DFT results

Task: estimate the PBEsol on r2SCAN geometries result for tungsten hopping between interstitial positions in hafnium diboride in No. 191 (remark: not checked against measurements; may not be converged with the cell's size; a lower path may be missing).
Answer: dissolution energy of W at the rate-limiting saddle point (reference: bulk tungsten) 15.97 eV

Q: What does RPBE on r2SCAN geometries give for cadmium hopping between interstitial positions in molybdenum disilicide in No. 139 (remark: not checked against measurements; may not be converged with the cell's size; a lower, disordered structure isn't counted)?
A: The dissolution energy of Cd at the rate-limiting saddle point (reference: bulk cadmium) is 8.25 eV.

Q: What does optB86b-vdW on r2SCAN geometries give for nickel hopping between interstitial positions in hafnium in No. 194 (remark: not checked against measurements; a lower path may be missing)?
A: The dissolution energy of Ni at the rate-limiting saddle point (reference: bulk nickel) is 1.57 eV.